Calculated properties

| Crystal | System | Theory | Remark | Mo 3d5/2 binding energy (referenced to the Fermi level, calibrated to one measured line) [eV] | Mo 3d5/2 chemical shift referenced to the substrate's own Mo 3d5/2 line [eV] |
|---|---|---|---|---|---|
| bare Mo(110) slab | surface Mo atom (bonded to 10 Mo, and to F of the adsorbate; level with the adsorbate-free surface's top heavy atom; one of 7 alike) beside the adsorbed product of the step WF4* → WF3* + F* (earlier: WF6 dissociates at its bond to F, then the fragment gives F to the face), surface coverage 0.89 nm⁻² | PBEsol ΔSCF on r2SCAN+rVV10 geometries | its lab check passed, but had no case like this; the product may have lower forms | 227.81 | -0.09 |